According to r2SCAN on r2SCAN+rVV10 geometries, an Al atom (bonded to 3 Cl, and to 2 O of the surface) of intact adsorbed AlCl3 on hydroxylated wurtzite ZnO(0001) (5.6 bridging OH/nm²) (coverage 0.92 per nm²) (remark: the slab has an unscreened polarization field; partly dissociated, with a bond stretched by over 18%; at best metastable, as a reacted form is lower; a bond of the surface opens) has a net Bader charge of the aluminum atom in the ground state of 2.44 e, a Bader atomic charge q(Al) in the core-hole final state, hole charge counted of 2.70 e and a Bader electrons gained by the adsorbate upon core-hole creation (overestimates the charge transfer) of 0.32. At the DFT (r2SCAN) level, cleavage along a (100) plane doped with Al at Ti sites in cubic TiN (titanium nitride) in Fm-3m, cubic (2.79 Al per nm² or 1 per 4 primitive cells of the plane, neutral cell, cut between atomic planes 2.12 Å apart, with Ti and N outermost on both sides, with Al in the crystal before cleaving) shows an Al Bader charge of 2.47 e, a closest Al-N contact of 2.042 Å and a sheet-normal dilatation of -0.01 Å. According to DFT (r2SCAN), cleavage along a (100) plane doped with Al at Mo sites in cubic Mo in Im-3m, cubic (2.52 Al per nm² or 1 per 4 primitive cells of the plane, neutral cell, cut between atomic planes 1.58 Å apart, with Al in the crystal before cleaving) (remark: r2SCAN probably overstates the clean faces' magnetism) has an Al Bader charge of 1.02 e, a closest Al-Mo contact of 2.754 Å and a sheet-normal dilatation of -0.01 Å. According to DFT (r2SCAN), a vacant oxygen site complexed with the hydrogen interstitial in rhombohedral LaAlO3 (charge +1) (remark: the H fills the vacancy) has a mean QTAIM charge q(Al) of 2 atoms 2.0 Å from the centre of the defect of 2.49 e, a net Bader charge of one lanthanum atom located 2.6 Å from the centre of the defect of 2.14 e, a mean QTAIM charge q(O) of 8 atoms 2.6 Å from the centre of the defect of -1.56 e, a mean QTAIM charge q(La) of 2 atoms 2.7 Å from the centre of the defect of 2.14 e, a net Bader charge of one lanthanum atom located 2.9 Å from the centre of the defect of 2.15 e and a net Bader charge of one oxygen atom located 3.6 Å from the centre of the defect of -1.55 e. At the DFT (r2SCAN) level, an aluminum-for-yttrium substitution complexed with an oxygen self-interstitial in bixbyite Y2O3 (charge -2, on the Y site with 6 O at 2.25 to 2.33 Å, atom: Al with 4 O at 1.75 to 1.83 Å, part of the defect) shows a net Bader charge on Al in the ground state of 2.47 e. According to DFT (r2SCAN), an additional aluminum atom in the amorphous La2Hf2O7 matrix (charge +1, mean over cells' lowest sites) (remark: a learned potential made the glass; charge or spin leaves the guest in some cells) has a q_Bader(Al) of 2.00 e and a net spin moment of 0.0 Bohr magnetons. According to r2SCAN on r2SCAN+rVV10 geometries, a surface Al atom (bonded to 6 Al, and to B of the adsorbate; 0.3 Å above the adsorbate-free surface's top heavy atom) beside the adsorbed product of the step B2H6 → H* + B2H5* (B2H6 dissociates at its B-H bond) on bare Al(111) (coverage 0.91 per nm²) (remark: the product may have lower forms) has a net Bader charge of the aluminum atom in the ground state of 0.98 e and a Bader atomic charge q(Al) in the core-hole final state, hole charge counted of -0.46 e. According to r2SCAN on r2SCAN+rVV10 geometries, an Al atom (bonded to 3 Cl, and to O of the surface) of intact adsorbed AlCl3 on hydroxylated anatase TiO2(001), with 4.7 terminal OH per nm² (coverage 0.78 per nm²) (remark: the real surface's full reconstruction is left out) has a net Bader charge of the aluminum atom in the ground state of 2.41 e, a Bader atomic charge q(Al) in the core-hole final state, hole charge counted of 2.66 e and a Bader electrons gained by the adsorbate upon core-hole creation (overestimates the charge transfer) of 0.17. At the DFT (r2SCAN) level, Al on B's site next to Be on B's site in h-BN in P63/mmc (at the measured lattice, charge -1, atom: Al with 4 N at 1.75 to 2.01 Å, part of the defect) shows a net Bader charge on Al in the ground state of 2.40 e. According to r2SCAN on r2SCAN+rVV10 geometries, an Al atom (bonded to 4 Cl) of intact adsorbed Al2Cl6 on hydroxylated α-Al2O3(0001) surface with 15.3 bridging OH groups per nm² (coverage 0.73 per nm²) (remark: partly dissociated, with a bond stretched by over 18%) has a net Bader charge of the aluminum atom in the ground state of 2.39 e, a Bader atomic charge q(Al) in the core-hole final state, hole charge counted of 2.54 e and a Bader electrons gained by the adsorbate upon core-hole creation (overestimates the charge transfer) of 0.09. At the r2SCAN on r2SCAN+rVV10 geometries level, a surface Al atom (bonded to H and 3 N; 0.1 Å above the adsorbate-free surface's top heavy atom) beside reacted SiH3(NiPr2) (split into C6H16NSi (on Al and N) and H (on Al)) on bare (10-10) face of AlN (coverage 1.08 per nm²) (remark: other products may be lower) shows a net Bader charge of the aluminum atom in the ground state of 2.36 e and a Bader atomic charge q(Al) in the core-hole final state, hole charge counted of 2.54 e. According to DFT (r2SCAN), an aluminum-for-germanium substitution complexed with a fluorine-for-oxygen substitution in argutite (GeO2) (charge 0, atom: Al with 5 O at 1.82 to 1.90 Å and 1 F at 1.94 Å, part of the defect) has a net Bader charge on Al in the ground state of 2.54 e. According to DFT (r2SCAN), an Al atom (bonded to 1 O at 1.86 Å and 7 Ti at 2.79 to 3.07 Å; bonded to the added O; in the electrode's outer plane) at interstitial O (1.9 Å into the monoclinic HfO2(001) from the electrode's outer plane) in a stack of monoclinic HfO2(001) between Ti3AlC(001) electrodes (remark: one small model of the interface; the stack's own moments are left out) has a ground-state net Bader charge on the aluminum atom of -0.20 e.